Q: What does PET-OMAD-S+D3(BJ) (machine-learned potential) give for Al2SeS (space group P-6m2, #187)?
A: The lowest zone-center optical phonon frequency (negative if imaginary) is -91.07 cm⁻¹.

Task: estimate the GGA-PBEsol result for Pd5Al (space group Cmmm, #65).
Answer: lowest zone-center optical phonon frequency (negative if imaginary) 126.3 cm⁻¹

Task: estimate the rVV10 result for C6H2Br2N2O (space group P212121, #19) (at 4 GPa).
Answer: lowest zone-center optical phonon frequency (negative if imaginary) 25.51 cm⁻¹

Task: estimate the rev-vdW-DF2 result for NaH2I (space group P21/m, #11).
Answer: lowest zone-center optical phonon frequency (negative if imaginary) -69.64 cm⁻¹

Task: estimate the GGA-PBEsol result for Ba2Zn2Sn (space group C2/c, #15).
Answer: lowest zone-center optical phonon frequency (negative if imaginary) 45.13 cm⁻¹

Q: What does GGA-PBEsol give for Na2I3BrF2 (space group I4mm)?
A: The lowest zone-center optical phonon frequency (negative if imaginary) is 30.65 cm⁻¹.

Q: What does MACE-MPA-0 (machine-learned potential) give for Cu4P2O9 (space group Pnma)?
A: The lowest zone-center optical phonon frequency (negative if imaginary) is -42.83 cm⁻¹.

Task: estimate the GGA-PBEsol result for Au2InSn (space group P4/mmm, #123).
Answer: lowest zone-center optical phonon frequency (negative if imaginary) 37.69 cm⁻¹